First-principles data

MACE-MPA-0 (machine-learned potential) run on Sc₂InN₃ (C2/m, monoclinic), (1 0 0) face, film thickness 6.8 Å finished: surface energy = 1.01 J/m2
DFT-r2SCAN run on Hf₃Ge₂ (P4/mbm, tetragonal), (1 0 0) face, film thickness 7.1 Å (remark: doubtful: it includes the strain energy of another functional's geometry) finished: surface energy = 2.31 J/m2
PET-MAD-S 1.6+D3(BJ) (machine-learned potential) run on Al₂NP (P3m1, trigonal), (112̄0) face, film thickness 6.9 Å finished: surface energy = 0.67 J/m2
DFT-r2SCAN run on ordered AlP₀.₅As₀.₅ (Pmn2₁, orthorhombic), (1 1 0) face, film thickness 13.6 Å finished: surface energy = 0.83 J/m2
optB88-vdW run on WC-type NbN (P-6m2), (11-20) surface, 8.8 Å film (remark: doubtful: it includes the strain energy of another functional's geometry) finished: surface energy = 3.25 J/m2
DFT (LDA) run on FeB-type ZrGe, (0 0 1) face, film thickness 10.8 Å finished: surface energy = 1.67 J/m2
r2SCAN+rVV10 run on Mg₂PCl (P6̄m2, hexagonal), (112̄0) face, film thickness 11.2 Å (remark: doubtful: it includes the strain energy of another functional's geometry) finished: surface energy = 0.44 J/m2
DFT-PBE run on ordered MgS₀.₆Se₀.₄ (Cm, monoclinic), (0 1 0) face, film thickness 4.1 Å (remark: doubtful: it includes the strain energy of another functional's geometry) finished: surface energy = 0.44 J/m2
PBE+D3 run on LiAlO₂ (P4₁2₁2, tetragonal), (0 0 1) face, film thickness 4.7 Å (remark: doubtful: it includes the strain energy of another functional's geometry) finished: surface energy = 1.91 J/m2
DFT-PBEsol run on MoWSi4 (Cmmm), (100) surface, 6.8 Å film finished: surface energy = 2.48 J/m2
DFT-PBE run on GaScO₃ (C2/m, monoclinic), (0 0 1) face, film thickness 11.7 Å finished: surface energy = 1.37 J/m2
DFT (LDA) run on InGaAl₂N₄ (I4̄, tetragonal), (1 0 0) face, film thickness 11.3 Å finished: surface energy = 2.81 J/m2
DFT-PBE run on MgTiN₂ (Pnma, orthorhombic), (0 0 1) face, film thickness 10.7 Å finished: surface energy = 1.36 J/m2
DFT-PBE run on In₂GaAlN₄ (P3m1, trigonal), (112̄0) face, film thickness 5.1 Å finished: surface energy = 1.38 J/m2
DFT-PBEsol run on MgCd₃SSe₃ (R3m, rhombohedral), (112̄0) face, film thickness 6.4 Å finished: surface energy = 0.42 J/m2
PET-MAD-S 1.6 (machine-learned potential) run on ZnSiAsSb (R3m, rhombohedral), (112̄0) face, film thickness 8.2 Å finished: surface energy = 0.68 J/m2
PET-MAD-S 1.6 (machine-learned potential) run on NiSb2 (Pnnm), (001) surface, 11.7 Å film finished: surface energy = 1.01 J/m2
PET-OMat-S (machine-learned potential) run on Si₂CGe (R3m, rhombohedral), (112̄0) face, film thickness 5.2 Å finished: surface energy = 0.71 J/m2
DFT-PBEsol run on Au₂AgSn (P6̄m2, hexagonal), (112̄0) face, film thickness 8.4 Å finished: surface energy = 0.55 J/m2
DFT-PBE run on MnFeNi₂ (I4̄m2, tetragonal), (1 0 0) face, film thickness 7.1 Å finished: surface energy = 2.07 J/m2
MACE-MPA-0 (machine-learned potential) run on HfSnS₄ (Imma, orthorhombic), (1 1 0) face, film thickness 7.8 Å finished: surface energy = 0.40 J/m2
DFT-PBEsol run on CsKH₂F₄ (I422, tetragonal), (1 0 0) face, film thickness 5.9 Å (remark: doubtful: the cells may differ in a second way, such as a distortion that only some of them made, so their differences needn't come from the stated change) finished: surface energy = 0.11 J/m2
EAM (force field) run on Nb (Im-3m), (110) surface, 7.0 Å film finished: surface energy = 2.06 J/m2; vs experimental value: Nb (Im-3m): mean surface energy = 2.1 J/m² (high temperature, printed temperature unit doubtful)
DFT-PBE run on Ga2PAs (Pmn21), (100) surface, 7.9 Å film finished: surface energy = 0.63 J/m2